DFT results

When a Hf atom (bonded to 10 C and 2 Cl, and to 2 Co of the surface) of intact adsorbed HfCp2Cl2 on clean Co(0001) (coverage = 1.19/nm2) is calculated with RPBE ΔSCF on r2SCAN+rVV10 geometries (remark: not checked against measurements; less sure for a transition metal in a compound), the core-level Hf 4f7/2 binding-energy shift (relative to Hf bonded to 2 Cl and 10 C in gaseous HfCp2Cl2, after adding the adsorbate-free surface's work function) is -0.86 eV.

We ran HSE06 ΔSCF on r2SCAN+rVV10 geometries on a surface Hf atom (bonded to 5 O, and to F of the adsorbate; 0.9 Å below the adsorbate-free surface's top heavy atom; one of 3 alike) beside reacted ClF3 (split into ClF (on O) and 2 × F (on Hf)) on clean m-HfO₂(001) (coverage = 0.95/nm2) (remark: its lab check passed, but had no case like this; the surface is metastable, as it has a lower form; other products may be lower; less sure for a transition metal in a compound) and found that its core-level Hf 4f7/2 binding-energy shift (relative to the substrate's own line) is 0.18 eV.

When a Hf atom (in Cl5H5HfN3Si2; bonded to 3 N, and to 4 N of the surface) of the adsorbed product of the step Hf-N-H* + Si2Cl6 → Hf-N-Si(SiCl3)Cl2* + HCl (earlier: HfCl4 binds at N-H and loses Cl as HCl, then NH3 replaces the grafted group's Cl with NH2, releasing HCl (three times); SiCl3 = trichlorosilyl) on β-Si₃N₄(0001) surface with 6.0 NH₂ and 6.0 NH groups per nm² (coverage = 0.67/nm2) is calculated with PBEsol ΔSCF on r2SCAN+rVV10 geometries (remark: not checked against measurements; the product may have lower forms; less sure for a transition metal in a compound), the core-level Hf 4f7/2 binding-energy shift (relative to Hf bonded to 4 Cl in gaseous HfCl4) is -4.81 eV.

We ran r2SCAN ΔSCF on r2SCAN+rVV10 geometries on a Hf atom (bonded to 4 Cl, and to N and O of the surface) of intact adsorbed HfCl4 on α-cristobalite SiO2(101) with 4.9 NH2 per nm² (coverage 0.61 per nm²) (remark: not checked against measurements; one of several forms of this termination; the surface is metastable, as it has a lower form; less sure for a transition metal in a compound) and found that its core-level Hf 4f7/2 binding-energy shift (relative to Hf bonded to 4 Cl in gaseous HfCl4) is -2.41 eV, its initial-state part of the Hf 4f7/2 shift (relative to Hf bonded to 4 Cl in gaseous HfCl4) is -1.57 eV and its final-state (screening) part of the Hf 4f7/2 shift (relative to Hf bonded to 4 Cl in gaseous HfCl4) is -0.84 eV.

We ran PBEsol ΔSCF on r2SCAN+rVV10 geometries on a Hf atom (bonded to 4 Cl, and to O and F of the surface) of intact adsorbed HfCl4 on fluorinated wurtzite ZnO(101̄0) with 11.9 F per nm² (coverage = 0.75/nm2) (remark: not checked against measurements; the surface is metastable, as it has a lower form; at best metastable, as a reacted form is lower; a bond of the surface opens; less sure for a transition metal in a compound) and found that its core-level Hf 4f7/2 binding-energy shift (relative to Hf bonded to 4 Cl in gaseous HfCl4) is -0.41 eV.